At the HSE06 hybrid DFT level, interstitial carbon near the interface between amorphous HfO2 and the underlying amorphous InGaZn4O7 (4.5 Å into the amorphous InGaZn4O7 from interface 2, bonded to 3 O at charge +4, bonded to 1 Ga + 2 O at charge +2) (remark: one site in one model; a metastable level; the glass itself may hold the carrier; includes a wider rearrangement of the stack; the defect moves or rebonds away from this site; not converged with the cell's size; this method missed its lab check; includes rebonding) shows a mass-weighted displacement ΔQ between the charge states (+3/+2) of 22.4 amu^½ Å. At the ωB97M-V/C-PCM//B3LYP-D4 level, HF-induced splitting of SiF3-NHBH2 (SiBN model cluster) at its Si–N bond under aqueous conditions (1 M etchant, 3 more waters treated explicitly, associative channel) (remark: this method missed its lab check; ωB97M-V's Si-N barriers are far below those from measured etch rates) shows a Gibbs energy barrier at 25 °C (largest rise from the reactants or any minimum reached first) of 54.9 kJ/mol and a log10 of the Eyring rate per bond in s⁻¹ (25 °C, 1 mol/L of etchant) of 3.2. According to harmonic transition-state theory on RPBE//rev-vdW-DF2, the dissociation of adsorbed HCHO into adsorbed CH2 and O on CH2CHCHCH2-precovered Ru(0001) (2.0 CH2CHCHCH2 per nm²) (lateral cell area: 1.02 nm²) (remark: any barrier to entering the layer is left out) has a log10 of the reaction probability per collision from the gas (300 °C, if the layer doesn't block it) of -7.2. According to r2SCAN on r2SCAN+rVV10 geometries, a C atom (in a molecule with no bond to the surface; bonded to 3 H and C; one of 4 alike) of intact adsorbed SiH3(NiPr2) on a-Al2O3 with OH coverage of 7.2 nm⁻² (adsorption density 0.90 nm⁻²) (remark: one small patch, and a learned potential made the glass; the surface is metastable, as it has a lower form) has a Bader charge of C (ground state) of -0.02 e, a Bader charge of C (with the core hole, counting its charge) of -1.10 e, an adsorbate's gain of Bader electrons with the core hole (which overstates the charge transfer) of 0.07 and a range of the initial-state C 1s shifts over the like atoms (highest less lowest) of 0.19 eV. At the GGA-PBEsol level, polar orthorhombic (Pca21) ZrO2 with Ga on 12.5% of the cation sites and compensating vacancies on 3.12% of the O sites (clamped to the polar phase's (001) plane at +2% biaxial strain, in its own lowest orientation, one quasi-random Zr28Ga4O62 cell) (remark: not checked against measurements; the best-oriented polar phase is strongly distorted) shows an energy relative to the monoclinic film of 31.8 meV per formula unit. At the r2SCAN+rVV10 level, a Cl atom (bonded to 2 Ta of the surface) of reacted SiCl2 (split into ClSi (on N and Ta) and Cl (on Ta)) on distorted, bare (100) slab of cubic TaN (adsorption density 0.65 nm⁻²) (remark: the thin slab distorts; the surface is metastable, as it has a lower form; includes a rearrangement of the slab; other products may be lower) shows a shortest bond length Cl-Ta (to the surface) of 2.62 Å, a longest bond length Cl-Ta (to the surface) of 2.66 Å and a height above the adsorbate-free surface's top heavy atom of 1.8 Å. According to HSE06 on r2SCAN geometries, an O atom (bonded to 4 In; 2.62 Å from the defect) at an O vacancy (charge +2; the missing O was bonded to 2 In and 2 Zn; nearest metals In at 2.4 Å, In at 2.4 Å, Zn at 2.5 Å, Zn at 2.5 Å and Zn at 2.8 Å) in In-Zn-O in the amorphous phase (In:Zn at. ratio 1:2) (remark: such values missed their lab check; a learned potential made the glass; includes a lasting rearrangement of the glass) has a quadrupole coupling C_Q of ¹⁷O of 2.37 MHz. According to r2SCAN+rVV10 on rev-vdW-DF2 geometries, an ordered monolayer of the alkyne C6H10 (Ge-H* + R-C≡CH → Ge-CH=CHR*, R = butyl) on Ge(111), with one H on each top Ge atom (3.61 molecules per nm², 1 per cell) (remark: this kind of calculation missed its lab check; such changes were mostly too negative) has a change in work function on coating (the step in the vacuum level, with no band bending) of -0.86 eV. At the r2SCAN+rVV10 level, the band of the bend of CH bonded to two C (the 3rd highest in wavenumber of 3 such; one mode per cell) at the reacting site after the step aniline → NHPh* + H* (aniline dissociates at a bond to H) on Co(0001) with no preadsorbed species (A_cell = 0.8 nm²) (remark: the product may have lower forms) shows a share of the named motion in the band of 77 %. At the r2SCAN+rVV10 level, the reaction H2S(g) → SH* + H* (dissociative adsorption; SH goes to the In atom and H to the Sb atom) at two bonded surface atoms (bare In and bare Sb) on InSb(110) clean surface (lateral cell area of 1.80 nm²) shows a zero-point correction to the activation barrier (from the adsorbed state) of -0.12 eV, a zero-point correction to the transition-state energy (relative to the separated reactants) of -0.06 eV, a zero-point correction to the adsorption energy before reaction of 0.06 eV and a zero-point correction to the reaction energy (from the separated reactants to the product) of 0.00 eV. According to LAK with a full core hole on r2SCAN geometries, an O atom (of a hydroxyl; neighbours Zn at 2.00 Å (which has 5 O), Zn at 2.00 Å (4 O), Zn at 2.02 Å (4 O); H at 1.022 Å; 1.02 Å from the defect) at interstitial H (charge +1; as a hydroxyl; nearest metals Zn at 2.4 Å, Zn at 2.4 Å, Zn at 2.4 Å, Zn at 2.5 Å and Zn at 2.5 Å) in amorphous In-Zn oxide (In:Zn = 1:5) (1 eV broadening, energy scale calibrated to ZnO's measured peak) (remark: such values missed their lab check; a learned potential made the glass) has an onset of the O K-edge absorption (where the cross-section reaches 0.25 Mb) of 533.78 eV, a centroid of the O K-edge absorption (over 528 to 548 eV) of 539.84 eV and a peak energy of the O K-edge absorption (the only peak) of 540.0 eV. At the r2SCAN on HSE06 geometries level, a germanium–zinc defect pair (GeIn–ZnIn) in bixbyite In2O3 [#206] (charge +1, spin 1/2, on the In site with 6 O at a mean 2.18 Å and the In site with 6 O at a mean 2.19 Å, about C1 symmetry, nucleus: In with 6 O at 2.16 to 2.26 Å, 2.26 Å from the atom with the most spin) (remark: a lower, rearranged state exists; the isotropic part lacks core polarization) shows an isotropic ¹¹⁵In hyperfine coupling a of -88.5 MHz and an axial ¹¹⁵In hyperfine coupling b (A∥ = a + 2b) of -0.74 MHz.